Relaxed structures from a DFT study of interstitial Ca at the Lomer edge dislocation in Si (Fd-3m)

They can include metastable forms and reference structures, such as a clean host or a free molecule. Learned potentials proposed many of the starting structures, and made any amorphous part.

The defect in the dipole's cell (CaSi560), relaxed in r2SCAN:
561
Lattice="19.118 -19.3038 -1.9265 19.1181 19.3038 1.9234 0 0 15.3992" pbc="T T T"
Si 19.202 -17.249 -0.004
Si 21.219 -15.867 -0.003
Si 17.396 -15.838 -0.003
Si 15.895 -11.675 -0.002
Si 19.631 -11.738 -0.003
Si 23.472 -11.739 -0.004
Si 12.126 -11.547 -0.004
Si 25.453 -10.379 -0.005
Si 10.191 -10.286 -0.002
Si 14.052 -10.287 -0.002
Si 17.787 -10.316 -0.002
Si 21.557 -10.348 -0.004
Si 8.275 -6.468 -0.001
Si 12.12 -6.467 -0.002
Si 15.833 -6.304 -0.001
Si 19.538 -6.194 -0.002
Si 23.399 -6.17 -0.002
Si 27.347 -6.044 -0.002
Si 31.272 -6.043 -0.003
Si 10.197 -5.235 -0.001
Si 6.491 -5.02 -0.001
Si 13.904 -5.018 -0.002
Si 17.588 -4.812 -0.002
Si 21.403 -4.806 -0.002
Si 25.293 -4.747 -0.003
Si 33.331 -4.743 -0.004
Si 29.311 -4.587 -0.006
Si 9.01 -1.243 -0.002
Si 11.393 -1.241 -0.001
Si 5.415 -0.765 -0.001
Si 14.987 -0.763 -0.002
Si 1.542 -0.71 -0.001
Si 18.85 -0.709 -0.003
Si 22.71 -0.674 -0.003
Si 35.905 -0.668 -0.006
Si 26.64 -0.551 -0.004
Si 31.963 -0.548 -0.006
Si 18.852 -18.589 1.922
Si 17.583 -14.481 1.921
Si 21.397 -14.497 1.922
Si 19.536 -13.104 1.922
Si 23.4 -13.14 1.922
Si 15.83 -12.987 1.924
Si 10.194 -9.006 1.923
Si 14.053 -9.003 1.923
Si 17.787 -8.98 1.923
Si 21.554 -8.959 1.921
Si 25.449 -8.946 1.92
Si 29.313 -8.938 1.921
Si 8.261 -7.743 1.924
Si 12.128 -7.742 1.923
Si 15.898 -7.618 1.923
Si 19.634 -7.562 1.922
Si 23.474 -7.576 1.918
Si 27.375 -7.498 1.915
Si 10.2 -3.99 1.924
Si 6.587 -3.719 1.924
Si 13.814 -3.716 1.923
Si 17.399 -3.456 1.923
Si 21.218 -3.436 1.922
Si 25.157 -3.348 1.922
Si 33.463 -3.343 1.92
Si 29.304 -3.124 1.923
Si 8.51 -2.475 1.923
Si 11.889 -2.475 1.924
Si 4.988 -2.097 1.924
Si 15.414 -2.095 1.923
Si 19.209 -2.05 1.922
Si 23.061 -2.023 1.92
Si 35.568 -2.022 1.918
Si 27.055 -1.9 1.92
Si 31.557 -1.904 1.917
Si 7.945 1.894 1.923
Si 12.452 1.895 1.923
Si 3.942 2.021 1.924
Si 16.445 2.027 1.922
Si 20.293 2.056 1.921
Si 24.071 2.107 1.912
Si 34.527 2.104 1.914
Si 27.6 2.522 1.851
Si 31.005 2.521 1.853
Si 10.201 3.107 1.923
Si 6.049 3.34 1.923
Si 14.346 3.343 1.923
Si 18.287 3.438 1.923
Si 22.094 3.471 1.919
Si 25.661 3.737 1.915
Si 32.942 3.739 1.916
Si 29.303 4.018 1.914
Si 8.26 7.477 1.923
Si 12.13 7.479 1.922
Si 16.034 7.567 1.921
Si 19.869 7.568 1.922
Si 23.605 7.627 1.921
Si 27.375 7.756 1.92
Si 10.197 8.918 1.922
Si 14.059 8.924 1.919
Si 17.948 8.958 1.922
Si 21.715 8.988 1.922
Si 25.448 9.015 1.922
Si 23.681 12.998 1.923
Si 16.107 13.136 1.924
Si 19.974 13.111 1.923
Si 18.108 14.497 1.923
Si 21.926 14.49 1.923
Si 19.201 -17.249 3.848
Si 21.219 -15.867 3.848
Si 17.399 -15.833 3.848
Si 15.896 -11.674 3.849
Si 19.631 -11.738 3.848
Si 23.472 -11.739 3.847
Si 12.125 -11.547 3.848
Si 25.453 -10.379 3.846
Si 10.191 -10.285 3.849
Si 14.052 -10.287 3.848
Si 17.788 -10.316 3.848
Si 21.557 -10.348 3.847
Si 8.276 -6.469 3.849
Si 12.12 -6.467 3.848
Si 15.832 -6.305 3.848
Si 19.535 -6.196 3.847
Si 23.391 -6.18 3.844
Si 27.338 -6.068 3.842
Si 31.287 -6.069 3.839
Si 10.197 -5.236 3.848
Si 6.492 -5.02 3.848
Si 13.903 -5.018 3.848
Si 17.586 -4.812 3.848
Si 21.399 -4.808 3.845
Si 25.287 -4.762 3.834
Si 33.342 -4.757 3.833
Si 29.319 -4.644 3.808
Si 9.01 -1.243 3.848
Si 11.393 -1.241 3.848
Si 5.415 -0.765 3.849
Si 14.987 -0.763 3.848
Si 1.542 -0.709 3.848
Si 18.849 -0.709 3.846
Si 22.708 -0.675 3.843
Si 35.907 -0.669 3.84
Si 26.617 -0.536 3.831
Si 31.971 -0.541 3.833
Si 7.55 0.545 3.848
Si 12.851 0.548 3.848
Si 3.607 0.668 3.849
Si 16.79 0.678 3.847
Si 20.655 0.718 3.847
Si 24.494 0.789 3.844
Si 34.11 0.782 3.847
Si 28.064 1.315 3.78
Si 30.534 1.315 3.782
Si 10.198 4.568 3.848
Si 6.174 4.738 3.848
Si 14.218 4.739 3.848
Si 18.104 4.805 3.847
Si 21.91 4.822 3.846
Si 25.597 5.032 3.845
Si 33.015 5.035 3.845
Si 29.306 5.257 3.844
Si 8.237 6.032 3.848
Si 12.159 6.034 3.848
Si 16.108 6.169 3.847
Si 19.962 6.203 3.847
Si 23.664 6.315 3.848
Si 27.379 6.482 3.846
Si 31.232 6.484 3.846
Si 17.952 10.347 3.847
Si 21.721 10.323 3.847
Si 25.454 10.299 3.847
Si 14.061 10.353 3.844
Si 16.034 11.728 3.844
Si 19.875 11.742 3.847
Si 23.61 11.685 3.847
Si 12.139 11.802 3.839
Si 22.119 15.845 3.848
Si 18.293 15.868 3.847
Si 20.309 17.251 3.847
Si 18.852 -18.59 5.774
Si 17.582 -14.481 5.775
Si 21.397 -14.497 5.773
Si 19.536 -13.105 5.773
Si 23.4 -13.139 5.772
Si 15.83 -12.987 5.773
Si 10.194 -9.005 5.774
Si 14.053 -9.003 5.773
Si 17.787 -8.98 5.773
Si 21.556 -8.958 5.773
Si 25.449 -8.947 5.772
Si 29.314 -8.941 5.772
Si 8.261 -7.743 5.774
Si 12.128 -7.742 5.773
Si 15.899 -7.617 5.773
Si 19.635 -7.561 5.773
Si 23.476 -7.575 5.772
Si 27.377 -7.501 5.772
Si 10.2 -3.99 5.773
Si 6.59 -3.719 5.773
Si 13.811 -3.717 5.773
Si 17.391 -3.457 5.772
Si 21.196 -3.442 5.772
Si 25.06 -3.395 5.772
Si 33.554 -3.387 5.772
Si 29.328 -3.289 5.773
Si 8.512 -2.475 5.773
Si 11.888 -2.475 5.773
Si 4.993 -2.097 5.774
Si 15.409 -2.095 5.773
Si 19.197 -2.047 5.772
Si 23.025 -2.02 5.773
Si 31.69 -1.956 5.774
Si 35.607 -2.019 5.77
Si 26.9 -1.932 5.772
Ca 29.287 -0.361 5.77
Si 7.945 1.894 5.773
Si 12.453 1.895 5.773
Si 3.941 2.021 5.774
Si 16.446 2.026 5.772
Si 20.294 2.056 5.772
Si 24.071 2.108 5.774
Si 34.532 2.11 5.771
Si 27.608 2.508 5.771
Si 30.998 2.506 5.772
Si 10.201 3.108 5.773
Si 6.049 3.341 5.773
Si 14.347 3.343 5.773
Si 18.287 3.439 5.772
Si 22.094 3.472 5.773
Si 25.667 3.731 5.772
Si 32.937 3.733 5.772
Si 29.304 4.014 5.772
Si 8.26 7.476 5.773
Si 12.131 7.477 5.773
Si 16.034 7.568 5.773
Si 19.869 7.568 5.773
Si 23.605 7.628 5.772
Si 27.375 7.756 5.772
Si 10.198 8.916 5.772
Si 14.058 8.925 5.772
Si 17.948 8.959 5.772
Si 21.715 8.988 5.772
Si 25.448 9.015 5.772
Si 23.682 12.997 5.772
Si 16.117 13.127 5.769
Si 19.978 13.108 5.772
Si 18.114 14.495 5.77
Si 21.929 14.489 5.772
Si 19.202 -17.248 7.7
Si 21.22 -15.867 7.698
Si 17.397 -15.837 7.7
Si 15.896 -11.675 7.699
Si 19.632 -11.738 7.699
Si 23.472 -11.738 7.698
Si 12.126 -11.547 7.701
Si 25.454 -10.379 7.699
Si 10.191 -10.286 7.699
Si 14.052 -10.287 7.698
Si 17.787 -10.316 7.698
Si 21.557 -10.348 7.698
Si 8.276 -6.468 7.699
Si 12.12 -6.467 7.698
Si 15.832 -6.304 7.698
Si 19.535 -6.195 7.698
Si 23.391 -6.18 7.701
Si 27.338 -6.068 7.702
Si 31.287 -6.069 7.704
Si 10.197 -5.235 7.698
Si 6.492 -5.02 7.698
Si 13.903 -5.018 7.698
Si 17.587 -4.812 7.697
Si 21.399 -4.807 7.699
Si 25.287 -4.762 7.71
Si 33.341 -4.757 7.71
Si 29.319 -4.645 7.738
Si 9.01 -1.243 7.698
Si 11.393 -1.241 7.699
Si 5.415 -0.765 7.699
Si 14.986 -0.763 7.698
Si 1.543 -0.709 7.7
Si 18.849 -0.708 7.699
Si 22.707 -0.675 7.704
Si 35.907 -0.669 7.701
Si 26.617 -0.534 7.714
Si 31.972 -0.54 7.711
Si 7.55 0.545 7.699
Si 12.851 0.548 7.698
Si 3.607 0.669 7.699
Si 16.789 0.678 7.699
Si 20.654 0.719 7.698
Si 24.493 0.789 7.704
Si 34.111 0.783 7.696
Si 10.199 4.568 7.698
Si 6.174 4.737 7.699
Si 14.218 4.738 7.698
Si 18.104 4.805 7.698
Si 21.91 4.822 7.7
Si 25.597 5.032 7.699
Si 33.015 5.035 7.699
Si 29.306 5.257 7.7
Si 8.237 6.031 7.698
Si 12.159 6.034 7.698
Si 16.108 6.169 7.698
Si 19.962 6.203 7.698
Si 23.664 6.315 7.697
Si 27.379 6.482 7.698
Si 31.232 6.484 7.698
Si 17.951 10.347 7.698
Si 21.72 10.323 7.697
Si 25.454 10.299 7.697
Si 14.059 10.356 7.698
Si 16.032 11.73 7.698
Si 19.874 11.743 7.697
Si 23.609 11.685 7.697
Si 12.134 11.803 7.698
Si 22.127 15.844 7.697
Si 18.317 15.86 7.698
Si 20.321 17.252 7.698
Si 28.064 1.316 7.763
Si 30.534 1.316 7.762
Si 18.851 -18.593 9.623
Si 17.583 -14.482 9.625
Si 21.398 -14.497 9.623
Si 19.536 -13.105 9.624
Si 23.4 -13.139 9.623
Si 15.833 -12.985 9.626
Si 10.194 -9.005 9.623
Si 14.054 -9.002 9.623
Si 17.787 -8.979 9.623
Si 21.555 -8.959 9.624
Si 25.449 -8.946 9.625
Si 29.313 -8.938 9.623
Si 8.26 -7.743 9.623
Si 12.128 -7.742 9.623
Si 15.899 -7.617 9.623
Si 19.634 -7.561 9.623
Si 23.474 -7.576 9.626
Si 27.375 -7.498 9.63
Si 10.199 -3.99 9.623
Si 6.587 -3.719 9.623
Si 13.814 -3.716 9.623
Si 17.399 -3.456 9.622
Si 21.218 -3.437 9.623
Si 25.157 -3.348 9.622
Si 33.463 -3.342 9.623
Si 29.304 -3.124 9.622
Si 8.51 -2.475 9.623
Si 11.889 -2.476 9.623
Si 4.989 -2.097 9.624
Si 15.414 -2.095 9.623
Si 19.208 -2.049 9.623
Si 23.061 -2.023 9.626
Si 35.568 -2.022 9.624
Si 27.055 -1.9 9.624
Si 31.557 -1.904 9.627
Si 7.945 1.894 9.623
Si 12.452 1.895 9.623
Si 3.942 2.021 9.624
Si 16.445 2.026 9.624
Si 20.292 2.057 9.624
Si 24.07 2.107 9.634
Si 34.528 2.105 9.629
Si 10.201 3.108 9.623
Si 6.049 3.341 9.624
Si 14.346 3.343 9.624
Si 18.286 3.439 9.623
Si 22.093 3.471 9.627
Si 25.661 3.737 9.629
Si 32.942 3.739 9.628
Si 29.303 4.019 9.631
Si 8.26 7.476 9.624
Si 12.131 7.478 9.624
Si 16.034 7.568 9.624
Si 19.869 7.569 9.623
Si 23.605 7.627 9.623
Si 27.374 7.756 9.624
Si 10.198 8.916 9.624
Si 14.058 8.925 9.625
Si 17.947 8.959 9.624
Si 21.715 8.988 9.622
Si 25.448 9.015 9.623
Si 23.682 12.997 9.622
Si 16.117 13.127 9.627
Si 19.978 13.109 9.623
Si 18.114 14.496 9.625
Si 21.929 14.49 9.622
Si 27.6 2.523 9.693
Si 31.005 2.522 9.691
Si 19.201 -17.249 11.548
Si 21.219 -15.868 11.547
Si 17.393 -15.841 11.547
Si 15.899 -11.671 11.548
Si 19.632 -11.738 11.548
Si 23.472 -11.738 11.548
Si 12.128 -11.543 11.548
Si 25.453 -10.379 11.55
Si 10.191 -10.285 11.548
Si 14.054 -10.285 11.548
Si 17.79 -10.313 11.548
Si 21.557 -10.348 11.549
Si 8.275 -6.468 11.548
Si 12.12 -6.467 11.548
Si 15.833 -6.304 11.548
Si 19.537 -6.194 11.547
Si 23.399 -6.17 11.547
Si 27.347 -6.044 11.547
Si 31.272 -6.043 11.547
Si 10.197 -5.235 11.548
Si 6.491 -5.02 11.548
Si 13.904 -5.018 11.548
Si 17.588 -4.812 11.547
Si 21.403 -4.806 11.548
Si 25.294 -4.746 11.547
Si 33.331 -4.743 11.548
Si 9.01 -1.243 11.548
Si 11.392 -1.241 11.548
Si 5.415 -0.765 11.549
Si 14.987 -0.763 11.548
Si 1.542 -0.71 11.549
Si 18.849 -0.709 11.548
Si 22.71 -0.675 11.549
Si 35.906 -0.668 11.548
Si 26.639 -0.551 11.548
Si 31.964 -0.548 11.549
Si 7.55 0.544 11.548
Si 12.851 0.547 11.548
Si 3.607 0.667 11.549
Si 16.79 0.677 11.548
Si 20.656 0.715 11.547
Si 34.098 0.766 11.548
Si 10.198 4.568 11.549
Si 6.174 4.738 11.549
Si 14.217 4.739 11.549
Si 18.103 4.805 11.549
Si 8.237 6.031 11.549
Si 12.158 6.035 11.549
Si 16.107 6.169 11.549
Si 19.96 6.204 11.55
Si 23.66 6.317 11.55
Si 27.377 6.481 11.55
Si 31.234 6.483 11.549
Si 17.952 10.347 11.549
Si 21.72 10.324 11.547
Si 25.453 10.3 11.547
Si 19.874 11.742 11.548
Si 23.609 11.686 11.547
Si 22.119 15.845 11.548
Si 18.293 15.868 11.549
Si 20.309 17.251 11.548
Si 29.311 -4.587 11.55
Si 24.511 0.767 11.551
Si 28.112 1.226 11.565
Si 30.493 1.23 11.565
Si 21.907 4.823 11.551
Si 25.591 5.035 11.555
Si 33.02 5.037 11.555
Si 29.306 5.259 11.559
Si 14.061 10.354 11.552
Si 16.033 11.729 11.552
Si 12.138 11.802 11.557
Si 18.85 -18.593 13.472
Si 17.582 -14.483 13.471
Si 21.397 -14.498 13.472
Si 19.535 -13.106 13.472
Si 23.4 -13.141 13.472
Si 15.833 -12.985 13.471
Si 10.194 -9.004 13.473
Si 14.054 -9.002 13.473
Si 17.788 -8.979 13.474
Si 21.558 -8.955 13.472
Si 25.452 -8.94 13.472
Si 29.313 -8.933 13.472
Si 8.26 -7.742 13.474
Si 12.128 -7.741 13.473
Si 15.899 -7.616 13.473
Si 19.635 -7.56 13.473
Si 23.477 -7.57 13.472
Si 27.379 -7.488 13.472
Si 10.199 -3.99 13.473
Si 6.587 -3.719 13.473
Si 13.814 -3.716 13.473
Si 17.399 -3.456 13.472
Si 21.219 -3.436 13.472
Si 25.156 -3.348 13.472
Si 33.461 -3.343 13.471
Si 29.305 -3.118 13.472
Si 8.51 -2.475 13.473
Si 11.889 -2.476 13.473
Si 4.988 -2.097 13.474
Si 15.414 -2.095 13.472
Si 19.209 -2.05 13.472
Si 23.061 -2.023 13.473
Si 35.567 -2.023 13.47
Si 27.051 -1.901 13.472
Si 31.561 -1.903 13.471
Si 7.945 1.894 13.473
Si 12.453 1.895 13.473
Si 3.942 2.02 13.474
Si 16.445 2.027 13.472
Si 20.295 2.055 13.472
Si 24.08 2.101 13.473
Si 34.524 2.102 13.471
Si 27.608 2.484 13.47
Si 30.999 2.485 13.472
Si 10.201 3.107 13.473
Si 6.049 3.34 13.473
Si 14.346 3.343 13.473
Si 18.288 3.436 13.472
Si 22.1 3.465 13.473
Si 25.68 3.72 13.471
Si 32.926 3.724 13.471
Si 29.303 3.993 13.472
Si 8.26 7.477 13.474
Si 12.13 7.479 13.474
Si 16.033 7.568 13.475
Si 19.867 7.571 13.473
Si 23.601 7.632 13.472
Si 27.373 7.759 13.472
Si 10.197 8.919 13.475
Si 14.059 8.924 13.477
Si 17.946 8.96 13.474
Si 21.712 8.991 13.472
Si 25.446 9.017 13.472
Si 23.681 12.998 13.472
Si 16.107 13.137 13.473
Si 19.974 13.11 13.473
Si 18.109 14.497 13.473
Si 21.926 14.49 13.472
Si 7.55 0.544 15.398
Si 12.851 0.547 15.398
Si 3.606 0.667 15.398
Si 16.79 0.677 15.397
Si 20.656 0.715 15.397
Si 24.511 0.767 15.395
Si 34.098 0.766 15.393
Si 28.111 1.227 15.376
Si 30.492 1.229 15.377
Si 10.199 4.568 15.398
Si 6.174 4.737 15.398
Si 14.218 4.739 15.398
Si 18.105 4.803 15.397
Si 21.907 4.822 15.394
Si 25.591 5.035 15.388
Si 33.02 5.037 15.388
Si 29.306 5.258 15.385
Si 8.237 6.031 15.398
Si 12.158 6.034 15.398
Si 16.109 6.166 15.398
Si 19.96 6.204 15.396
Si 23.66 6.316 15.394
Si 27.378 6.481 15.394
Si 31.234 6.482 15.394
Si 21.719 10.325 15.398
Si 25.453 10.3 15.397
Si 14.055 10.363 15.398
Si 17.948 10.35 15.398
Si 16.029 11.735 15.398
Si 19.872 11.744 15.398
Si 23.608 11.686 15.397
Si 12.13 11.816 15.398
Si 22.119 15.845 15.397
Si 18.291 15.868 15.398
Si 20.308 17.251 15.397
